Calculated properties

ScSbGa2O6 (space group Pcc2) by HSEsol+SOC (remark: doubtful: the cell and its end members may not have kept one structure) => ΔE_mix vs. Pcca ScGaO3 and Pcca SbGaO3 23.16 meV/atom
Sc3SbGa4O12 (space group P2, monoclinic) by DFT (r2SCAN) (remark: doubtful: the cell and its end members may not have kept one structure) => ΔE_mix vs. Pcca ScGaO3 and Pcca SbGaO3 9.303 meV/atom